r2SCAN ΔSCF on r2SCAN+rVV10 geometries predicts that a surface Hf atom (bonded to 6 O, and to Co of the adsorbate; 1.1 Å below the adsorbate-free surface's top heavy atom) beside intact adsorbed CoCp(CO)2 on bare monoclinic HfO2(001) (coverage 0.95 per nm²) (remark: its lab check passed, but had no case like this; the surface is metastable, as it has a lower form; its calibration, in a metal, may not carry over; a bond of the surface opens; less sure, as electrons probably drifted into a level that the hole pulls down; less sure for a transition metal in a compound) has a Hf 4f7/2 core ionization energy (relative to the vacuum level of the surface with no adsorbate, calibrated using one experimental peak) of 21.81 eV.